We ran r²SCAN on LiAl7 (P4/mmm) and found that its London magnetic penetration depth of the defect-free crystal (r2SCAN plus any SOC correction) is 25 nm, its clean-limit coherence length (r2SCAN, with any SOC correction) is 1672 nm, its λ × mean-squared phonon energy from r2SCAN (SOC correction included, if any) is 382 meV² and its logarithmic average phonon frequency ω_log is 26.7 meV.

When orthorhombic Ca₂ScO₃ (Immm, no. 71) is calculated with r²SCAN, the London magnetic penetration depth of the defect-free crystal (r2SCAN plus any SOC correction) is 54 nm, the clean-limit coherence length (r2SCAN, with any SOC correction) is 2692 nm, the λ × mean-squared phonon energy from r2SCAN (SOC correction included, if any) is 515 meV² and the r2SCAN logarithmically averaged phonon energy ħω_log, with the spin-orbit coupling correction if any is 35.4 meV.

When trigonal TiNb₃V₇Mo (P3m1, no. 156) is calculated with r²SCAN, the London magnetic penetration depth of the defect-free crystal (r2SCAN plus any SOC correction) is 100 nm, the clean-limit coherence length (r2SCAN, with any SOC correction) is 328 nm, the λ × mean-squared phonon energy from r2SCAN (SOC correction included, if any) is 246 meV², the r2SCAN logarithmically averaged phonon energy ħω_log, with the spin-orbit coupling correction if any is 20.5 meV and the μ₀H_c(0 K) is 8 mT.